{"formula": "tetragonal ZrNi15Ge4 (zirconium nickel germanide)", "sg": "No. 123", "xc": "DFT-r2SCAN", "volume per atom [Å3/atom]": 11.4}
{"formula": "rhombohedral AcAgTeSe", "sg": "No. 166", "xc": "r²SCAN+rVV10", "volume per atom [Å3/atom]": 31.2}
{"formula": "cubic intermetallic Sr12MgZn6", "sg": "No. 204", "xc": "DFT-r2SCAN", "volume per atom [Å3/atom]": 38.7}
{"formula": "orthorhombic intermetallic La5IrAu2", "sg": "No. 55", "xc": "DFT-r2SCAN", "volume per atom [Å3/atom]": 30.1}